Calculated properties

LuRhO<sub>3</sub> perovskite
functional: r²SCAN+rVV10
density ρ: 9.89 g/cc
formation energy with respect to competing phases: -43 meV per atom
cohesion energy: 6.26 eV/atom

Rh2 Si1 (P-62m, No. 189)
functional: r²SCAN
density ρ: 9.62 g/cc
formation energy with respect to competing phases: 72 meV per atom
cohesion energy: 5.86 eV/atom
total DOS at the Fermi energy: 0.72 per eV per atom
measured: Rh2 Si1 (α-Co2Si type, Pnma): density 9.9 g/cm³

CsCl-type caesium bromide
functional: GGA-PBEsol
density ρ: 4.63 g/cc
measured: density 4.44 g/cm³ (cubic)

Al2 Ni3 Ta1 (Cmmm, No. 65)
functional: r²SCAN
density ρ: 8.94 g/cc
cohesion energy: 5.28 eV/atom
total DOS at the Fermi energy: 0.52 per eV per atom

Ag1 Al1 Hg1 I6 (Fdd2, No. 43)
functional: r²SCAN+D4
density ρ: 5.01 g/cc
formation energy with respect to competing phases: 17 meV per atom

Co2 Hf4 In4 Sn1 (P2/m, No. 10)
functional: r²SCAN
density ρ: 10.72 g/cc
formation energy with respect to competing phases: 15 meV per atom
cohesion energy: 4.68 eV/atom
total DOS at the Fermi energy: 0.38 per eV per atom

V14GaBi (F23)
functional: GGA-PBEsol
density ρ: 7.49 g/cc
total DOS at the Fermi energy: 1.36 per eV per atom

RbPbBr<sub>3</sub> (rubidium tribromoplumbate) (Pnma, No. 62)
functional: GGA-PBE
density ρ: 4.65 g/cc
formation energy with respect to competing phases: -15 meV per atom
cohesion energy: 2.87 eV/atom

Br5 Cs2 Sr1 Tl1 (Ima2, No. 46)
functional: r²SCAN
density ρ: 3.76 g/cc
formation energy with respect to competing phases: 41 meV per atom
cohesion energy: 3.23 eV/atom

BaMg5Pb3 (Cmcm)
functional: r²SCAN
density ρ: 5.69 g/cc
formation energy with respect to competing phases: 17 meV per atom
cohesion energy: 2.44 eV/atom
total DOS at the Fermi energy: 0.10 per eV per atom

MnSe (manganese monoselenide) (Cm, No. 8)
functional: r²SCAN+rVV10
density ρ: 4.91 g/cc
formation energy with respect to competing phases: 72 meV per atom
cohesion energy: 3.94 eV/atom
measured: MnSe (Fm-3m): density 5.59 g/cm³, cohesive energy 3.52 eV per atom (heats of formation)

Ir2 Pb3 Te3 (R-3, No. 148)
functional: r²SCAN+rVV10
density ρ: 10.51 g/cc
formation energy with respect to competing phases: 106 meV per atom
cohesion energy: 4.26 eV/atom
total DOS at the Fermi energy: 0.00 per eV per atom